{"formula": "(100) tetragonal SrMgAgSn2 surface", "sg": "I-4m2", "case": "6.9 Å film", "xc": "HSE06 hybrid DFT", "electronic density of states near the Fermi level (within about 0.2 eV) [states/eV per atom]": 0.339}
{"formula": "(010) monoclinic K2HSBr surface", "sg": "P21/m", "case": "12.0 Å film", "xc": "HSE12s", "calculated band gap [eV]": 4.07}
{"formula": "(110) tetragonal TaNbMo2 surface", "sg": "P4/mmm", "case": "9.0 Å film", "xc": "rMS-RPBEl", "electronic density of states near the Fermi level (within about 0.2 eV) [states/eV per atom]": 0.897}
{"formula": "(001) monoclinic FrCdI3 surface", "sg": "C2/m", "case": "12.2 Å film", "xc": "r2SCAN meta-GGA", "electron affinity [eV]": 2.60}
{"formula": "trigonal FeCo3Ni2", "sg": "P3m1", "xc": "r2SCAN meta-GGA", "magnetization M [μ_B/atom]": 1.60}
{"formula": "Cd4Zn4S7Se", "sg": "P3m1", "case": "Cu substituting for Zn (site 3 of 4), 1 in 12", "xc": "HSE06 hybrid DFT", "calculated largest Eg near the Fermi energy [eV]": 2.095, "calculated energy of the lowest unoccupied state relative to the highest occupied state [eV]": 0.000}
{"formula": "orthorhombic InGaSb2", "sg": "Pmn21", "xc": "HSE06 hybrid DFT", "remark": "doubtful: it includes the strain energy of another functional's geometry", "ΔEf [eV per atom]": -0.23}
{"formula": "Ag2HgSI2", "sg": "Cmc21", "xc": "DFT (PBEsol)", "incompressibility [GPa]": 31}
{"formula": "monoclinic CaPt3P", "sg": "Pm", "case": "v_Pt (q = 0) center (9-fold site), 30-atom cell", "xc": "DFT (PBEsol)", "electronic density of states near the Fermi level (within about 0.4 eV) [states/eV per atom]": 0.434}
{"formula": "B2 cobalt monosilicide", "xc": "HSEsol", "electronic density of states near the Fermi level (within about 0.4 eV) [states/eV per atom]": 0.095, "DOS spin polarization near EF [%]": 47.53, "largest local spin magnetic moment μ_spin [μB]": 1.061}
{"formula": "rhombohedral CsRb2BiF6", "sg": "R3", "case": "H_i (q = 0) center, 40-atom cell", "xc": "DFT (PBEsol)", "largest local spin magnetic moment μ_spin [μB]": 0.171}
{"formula": "tetragonal silver(II) sulphate", "sg": "I-4", "xc": "DFT (PBEsol)", "lowest optical-branch frequency at the BZ center (negative for an imaginary mode) [cm⁻¹]": -36.24}
{"formula": "trigonal W3MoMn8", "sg": "P3m1", "case": "W_Mn (q = 0) center (site 4 of 4), 36-atom cell", "xc": "r2SCAN meta-GGA", "electronic density of states near the Fermi level (within about 0.4 eV) [states/eV per atom]": 1.178}
{"formula": "orthorhombic In2AlAs3", "sg": "Cmc21", "xc": "MACE-MPA-0 (machine-learned potential)", "volume per atom [A^3/atom]": 27.4}
{"formula": "triclinic V9Se8", "sg": "P1", "case": "S_Se center (site 2 of 8), 1 in 16", "xc": "HSE06 hybrid DFT", "electronic density of states near the Fermi level (within about 0.4 eV) [states/eV per atom]": 0.324}
{"formula": "CoPdNi2", "sg": "R3m", "case": "(11-20) surface, 6.4 Å film", "xc": "HSE06 hybrid DFT", "workfunction [eV]": 4.25}